## methylated amorphous SiO₂ with 2.8 × 10¹⁴ Si-CH₃/cm² and 1.4 × 10¹⁴ OH/cm² (SiOCH model), H2 adsorbed on a full inhibitor layer of (dimethylamino)dimethyl(octyl)silane (bound by SiMe2(nOct)(NMe2) + H* → SiC10H23* + C2H7N; 0.7 per nm²), 1.45 nm² surface unit cell
HSE06-D3(BJ)//r²SCAN+rVV10 results
remark: r2SCAN+rVV10 missed its lab check on layers' densities and losses; one patch of a glass that a learned potential made; the slab may have a lower form
non-dissociative adsorption energy (negative if bound): -0.10 eV

## hydroxyl-covered wurtzite ZnO(0001) (bridging OH coverage 5.6 nm⁻²), reaction O-H* + HfCl4 → O-HfCl3* + HCl at a full inhibitor layer of (dimethylamino)trimethylsilane (bound by SiMe3(NMe2) + H* → SiC3H9* + C2H7N; 2.8 per nm²), 1.44 nm² slab cell, gas phase at 10 Pa
transition-state theory on ωB97M-V//r²SCAN+rVV10 results
remark: not checked against measurements; a surface atom is drawn up, over an unknown barrier; from a constrained structure, not a true saddle; other bonds change too; the polar slab has an unscreened field; the top may be a constrained point on the way into the layer; with estimated vibrations
log10 of the rate constant from the adsorbed state in s⁻¹ at 250 °C: 7.3

## a-HfO₂ with a surface OH coverage of 6.7 per nm², Hf(NO3)4 adsorbed on a full inhibitor layer of acetic acid (bound by AcOH + OH* → C2H3O2* + H2O; 6.7 per nm²), 1.19 nm² slab cell, gas phase at 10 Pa
transition-state theory on ωB97M-V//r²SCAN+rVV10 results
remark: not checked against measurements; one patch of a glass that a learned potential made; with estimated vibrations
log10(equilibrium coverage) of the molecularly adsorbed species at 250 °C, as a fraction of sites and with reactions neglected: -0.1

## bare cubic TaN(100), distorted, (2,4-dimethylpentadienyl)(ethylcyclopentadienyl)ruthenium adsorbed, 1.54 nm² cell, gas at 10 Pa
transition-state theory on optB88-vdW//r²SCAN+rVV10 results
remark: not checked against measurements; crowded by its periodic images; its electronic state is in doubt; the adsorbed molecule has a nearly broken bond; the ideal slab's distortion is peculiar to this cell
log10(equilibrium coverage) of the molecularly adsorbed species at 250 °C, as a fraction of sites and with reactions neglected: 0.0

## bare Mo(110) versus bare amorphous Al2O3, initial uptake of bis(ethylbenzene)molybdenum with no inhibitor, precursor at 10 Pa
transition-state theory on optB88-vdW//r²SCAN+rVV10 (no better than guessing on published processes) results
remark: r2SCAN+rVV10 missed its lab check on sticking probabilities; first steps on ideal surfaces, not a film's selectivity; one patch of a glass that a learned potential made; this approach missed its lab check on selectivity; uptake on Mo(110) may be too high; uptake on bare Al2O3 is rough
log10 uptake-rate ratio, Mo(110) vs. bare Al₂O₃, at 150 °C: 0.0
log10 uptake-rate ratio, Mo(110) vs. bare Al₂O₃, at 350 °C: 3.6

## bare TiN(100) surface, reaction MoCl5 → MoCl5* (between the inhibitors) at a full inhibitor layer of benzenethiol (bound by PhSH → C6H5S* + ½ H2; 2.8 per nm²), 1.78 nm² surface unit cell
rev-vdW-DF2//r²SCAN+rVV10 results
remark: not checked against measurements; a lower path may exist; the inhibitors move aside, over an unknown barrier; the top may be a constrained point on the way into the layer
apparent activation energy relative to the separated reactants: -0.53 eV
activation energy from the adsorbed state: 1.92 eV

## clean W(110) surface, reaction C4H9S* + H2O → BuSH + OH* at a full inhibitor layer of butanethiol (bound by BuSH → C4H9S* + ½ H2; 6.1 per nm²), 1.48 nm² slab cell, gas phase at 10 Pa
transition-state theory on optB88-vdW//r²SCAN+rVV10 results
remark: r2SCAN+rVV10 missed its lab check on layers' densities and losses; includes a rearrangement of the surface; the loss may only thin the layer
log10 of the net rate per site in s⁻¹ at 150 °C, for this reaction in the absence of competing ones: -10.2
log10 of the net rate per site in s⁻¹ at 250 °C, for this reaction in the absence of competing ones: -7.0
log10 of the net rate per site in s⁻¹ at 350 °C, for this reaction in the absence of competing ones: -4.9
log10 of the net rate per site in s⁻¹ at 450 °C, for this reaction in the absence of competing ones: -3.3

## native-oxide model for ruthenium consisting of a disordered RuO₂ layer on Ru(0001) with 3.8 OH per square nanometre, HfCl4 adsorbed on a full inhibitor layer of pyridine (bound by pyridine → pyridine*; 1.9 per nm²), less one molecule per cell,, 1.57 nm² surface unit cell
r²SCAN+rVV10 results
remark: a better pose may have been missed; one patch of a glass that a learned potential made
shortest Cl–Ru distance between the molecule and the surface (Cl in the molecule, Ru in the surface): 2.76 Å
shortest Hf–O distance between the molecule and the surface (Hf in the molecule, O in the surface): 2.08 Å
Hf height of the precursor above the pristine layer's top heavy atom: -2.4 Å
Q_Bader(adsorbate): -0.08 e

## bare Cu(110), tricarbonyl(trimethylenemethane)ruthenium adsorbed on a full inhibitor layer of aniline (bound by aniline → C6H6N* + ½ H2; 3.7 per nm²), less one molecule per cell,, 1.08 nm² cell
optB88-vdW//r²SCAN+rVV10 results
remark: not checked against measurements
non-dissociative adsorption energy (negative if bound): -0.85 eV

## hydrogen-passivated Si₀.₅Ge₀.₅(100)-(2×1) surface with a single H on every dimer atom, reaction Ge-H* + Si3H8 → Ge-SiH3* + SiH3(SiH3), 1.22 nm² slab cell, gas phase at 10 Pa
transition-state theory on HSE06-D3(BJ)//r²SCAN+rVV10 results
remark: r2SCAN+rVV10 missed its lab check on sticking probabilities; one random arrangement of the alloy; with estimated vibrations
log10 of the rate constant from the adsorbed state in s⁻¹ at 250 °C: -8.3

## bare NiAl(110), tetrakis(dimethylamido)hafnium adsorbed on a full inhibitor layer of butanethiol (bound by BuSH → C4H9S* + ½ H2; 6.5 per nm²), 0.92 nm² cell
transition-state theory on optB88-vdW//r²SCAN+rVV10 results
remark: not checked against measurements; crowded by its periodic images; with estimated vibrations
lg(k_des/s⁻¹), molecular desorption, T = 150 °C: 10.1
lg(k_des/s⁻¹), molecular desorption, T = 250 °C: 11.8
lg(k_des/s⁻¹), molecular desorption, T = 350 °C: 13.0

## amorphous Ta2O5 with 4.7 OH per nm², carrying the product of O-H* + MoO2Br2 → O-MoO2Br* + HBr, reaction MoO2Br* + H2 → MoHOBr(OH)*, 1.27 nm² cell
ωB97M-V//r²SCAN+rVV10 results
remark: not checked against measurements; one patch of a glass that a learned potential made; the precursor's own reaction is doubtful; the reference surface relaxed to a lower form; the slab has a lower form
activation energy from the adsorbed state: 1.74 eV
apparent activation energy relative to the separated reactants: 1.62 eV
reaction energy to the adsorbed products, relative to the separated reactants: 0.39 eV

## amorphous MoO3 with 4.1 OH per nm² (a model of molybdenum's native oxide), carrying the product of Ru(cymene)(chd) → Ru(cymene)* + chd, reaction Ru(cymene)* + H2 → RuH(cymene)* + H* (with that H on an atom that held the fragment), 1.46 nm² surface unit cell
r²SCAN+rVV10 results
remark: not checked against measurements; one patch of a glass that a learned potential made; the precursor's own reaction is doubtful
reaction energy to the adsorbed products, relative to the separated reactants: -0.22 eV

## amorphous TiO₂ with 4.1 OH·nm⁻² following the surface reaction O-H* + Mo(cht)(CO)₃ → O-Mo(CO)₃(cht·H)*, reaction Mo(CO)3(cht·H)* + H2 → MoH(CO)3* + cht·H2, 1.46 nm² surface unit cell
optB88-vdW//r²SCAN+rVV10 results
remark: not checked against measurements; one patch of a glass that a learned potential made
activation energy from the adsorbed state: 1.15 eV
apparent activation energy relative to the separated reactants: 1.03 eV
reaction energy to the adsorbed products, relative to the separated reactants: 0.09 eV
E(separated products) − E(separated reactants): 1.04 eV
ΔE, separated reactants → separated products, annealed surface: 0.43 eV
by-product desorption energy: 0.95 eV

## a-Si₃N₄ surface bearing 4.3 NH₂ groups and 4.3 NH groups per nm², (cyclopentadienyl)tris(dimethylamido)hafnium adsorbed, 1.16 nm² surface unit cell
transition-state theory on r²SCAN+rVV10 results
remark: not checked against measurements; a lower, reacted state exists; one patch of a glass that a learned potential made; the slab has a lower form
activation energy for molecular desorption from the Arrhenius equation at 250 °C: 0.98 eV
log10 A (s⁻¹), molecular desorption, 250 °C: 19.2
lg(k_des/s⁻¹), molecular desorption, T = 150 °C: 7.5
lg(k_des/s⁻¹), molecular desorption, T = 250 °C: 9.8
lg(k_des/s⁻¹), molecular desorption, T = 350 °C: 11.3
lg(k_des/s⁻¹), molecular desorption, T = 450 °C: 12.3

## wurtzite-structure (B4) CoO(0001) with 5.7 bridging OH per nm², standing in for the native oxide of cobalt, reaction C4H9O3P* + H* + H2O → BuPO3H2 + OH* at a full inhibitor layer of butylphosphonic acid (bound by BuPO3H2 → PC4H10O3* + H*; 2.8 per nm²), 1.40 nm² slab cell, gas phase at 10 Pa
transition-state theory on r²SCAN+rVV10 results
remark: this method missed its lab check on layers' densities and losses; a higher saddle may lie on the way; an unconfirmed saddle; includes a rearrangement of the surface; with estimated vibrations
Arrhenius Ea of the reaction from the adsorbed state at 250 °C: 1.22 eV
log10(ν / s⁻¹) of the reaction out of the adsorbed state at 250 °C: 15.4
log10 of the rate constant from the adsorbed state in s⁻¹ at 250 °C: 3.6

## clean Ru(0001) surface, (1-ethyl-1,4-cyclohexadiene)(ethylbenzene)ruthenium adsorbed on a full inhibitor layer of (dimethylamino)trimethylsilane (bound by SiMe3(NMe2) → SiC5H14N* + ½ H2; 1.9 per nm²), 1.57 nm² surface unit cell
optB88-vdW//r²SCAN+rVV10 results
remark: not checked against measurements
non-dissociative adsorption energy (negative if bound): -0.95 eV

## amorphous WO3 with 4.1 OH per nm² (a model of tungsten's native oxide), carrying the product of O-H* + Mo(NtBu)2(NMe2)2 → O-Mo(NtBu)2(NMe2)* + HNMe2, reaction Mo(NtBu)2(NMe2)* + H2 → MoH(NtBu)2* + HNMe2, 1.46 nm² slab cell, gas phase at 10 Pa
transition-state theory on HSE06-D3(BJ)//r²SCAN+rVV10 results
remark: not checked against measurements; one patch of a glass that a learned potential made; the precursor's own reaction is doubtful
Arrhenius Ea of the reaction from the adsorbed state at 250 °C: 1.22 eV
log10 of the rate constant from the adsorbed state in s⁻¹ at 250 °C: -0.8
log10 kr (reverse reaction, kr in s⁻¹) at 250 °C: 0.5
Arrhenius activation energy for desorption of the gaseous product at 250 °C: 0.74 eV
log10 of the rate coefficient for desorption of the gaseous product in s⁻¹ at 250 °C: 10.4
log10 of the reactive uptake coefficient at 250 °C: -14.2

## clean amorphous Al₂O₃, reaction Ru(dmbd)(CO)3 → Ru(dmbd)(CO)2* + CO (Ru(dmbd)(CO)3 = tricarbonyl(2,3-dimethylbutadiene)ruthenium), 1.11 nm² surface unit cell
r²SCAN+rVV10 results
remark: not checked against measurements; one patch of a glass that a learned potential made
reaction energy to the adsorbed products, relative to the separated reactants: -0.23 eV
E(separated products) − E(separated reactants): 0.14 eV

## bare W(110) versus amorphous HfO2 with 6.7 OH per nm², initial uptake of tris(cyclopentadienyl)lanthanum with no inhibitor, precursor at 10 Pa
transition-state theory on rev-vdW-DF2//r²SCAN+rVV10 (no better than guessing on published processes) results
remark: this method missed its lab check on sticking probabilities; first steps on ideal surfaces, not a film's selectivity; one patch of a glass that a learned potential made; this approach missed its lab check on selectivity; uptake on W(110) may be too high
lg of the substrate-to-substrate uptake rate ratio, W(110) divided by HfO₂, T = 150 °C: 0.0
lg of the substrate-to-substrate uptake rate ratio, W(110) divided by HfO₂, T = 250 °C: 0.0
lg of the substrate-to-substrate uptake rate ratio, W(110) divided by HfO₂, T = 350 °C: 0.0

## clean Mo(110) surface, Mo(CO)6 adsorbed on a full inhibitor layer of acetic acid (bound by AcOH → C2H3O* + O* + ½ H2; 3.9 per nm²), less one molecule per cell,, 1.54 nm² surface unit cell
r²SCAN+rVV10 results
shortest O–Mo distance between the molecule and the surface (O in the molecule, Mo in the surface): 3.15 Å
Mo height of the precursor above the pristine layer's top heavy atom: 2.1 Å
Q_Bader(adsorbate): -0.06 e

## clean Pt(111) surface, reaction MoO2Cl2 → MoO2Cl* + Cl* at a full inhibitor layer of acetic acid (bound by AcOH → C2H3O2* + ½ H2; 7.2 per nm²), 1.67 nm² surface unit cell
r²SCAN+rVV10 results
remark: not checked against measurements; includes a rearrangement of the surface; the inhibitors move aside, over an unknown barrier
reaction energy to the adsorbed products, relative to the separated reactants: -0.69 eV

## hydroxylated rutile SnO₂(110) surface, terminal OH density 4.7 nm⁻² and bridging OH density 4.7 nm⁻², reaction Ru(tmm)(CO)3 → Ru(tmm)(CO)2* + CO (Ru(tmm)(CO)3 = tricarbonyl(trimethylenemethane)ruthenium), 1.29 nm² slab cell, gas phase at 10 Pa
transition-state theory on HSE06-D3(BJ)//r²SCAN+rVV10 results
remark: not checked against measurements; sensitive to the slab's thickness; with estimated vibrations
Arrhenius activation energy for desorption of the gaseous product at 250 °C: 0.20 eV
log10 of the rate coefficient for desorption of the gaseous product in s⁻¹ at 250 °C: 11.3

## Si(100)-2×1:H, with a single H on every dimer atom, reaction C4H10O3P* + H2 → BuPO3H2 + H* at a full inhibitor layer of butylphosphonic acid (bound by BuPO3H2 + H* → PC4H10O3* + H2; 5.1 per nm²), 1.18 nm² surface unit cell
ωB97M-V//r²SCAN+rVV10 results
remark: r2SCAN+rVV10 missed its lab check on layers' densities and losses; from a constrained structure, not a true saddle
activation energy from the adsorbed state: 2.88 eV
apparent activation energy relative to the separated reactants: 2.82 eV

## clean Ir(111) surface, reaction C4H9S* → C4H8 + SH* at a full inhibitor layer of butanethiol (bound by BuSH → C4H9S* + ½ H2; 5.7 per nm²), 1.59 nm² surface unit cell
r²SCAN+rVV10 results
remark: this method missed its lab check on layers' densities and losses
reaction energy to the adsorbed products: 0.92 eV
energy change of reaction, with the gaseous product released from the surface: 1.39 eV
by-product desorption energy: 0.47 eV

## pristine Ta(110) against a methylated amorphous SiO₂ model of SiOCH bearing 2.8 Si-CH₃ and 1.4 OH groups per nm², initial uptake of bis(ethylcyclopentadienyl)ruthenium with no inhibitor, precursor supplied at 10 Pa
transition-state theory on r²SCAN+rVV10 (no better than guessing on published processes) results
remark: this method missed its lab check on sticking probabilities; first steps on ideal surfaces, not a film's selectivity; one patch of a glass that a learned potential made; the limits are for a further step that takes 1 s or no time; the slab may have a lower form; this approach missed its lab check on selectivity; uptake on SiOCH may be too high; uptake on Ta(110) may be too high
lower estimate of log10 of the relative uptake rate, Ta(110) vs. SiOCH, at T = 150 °C: 18.8
upper limit of log10(R_Ta(110)/R_SiOCH) for uptake at 150 °C: 22.8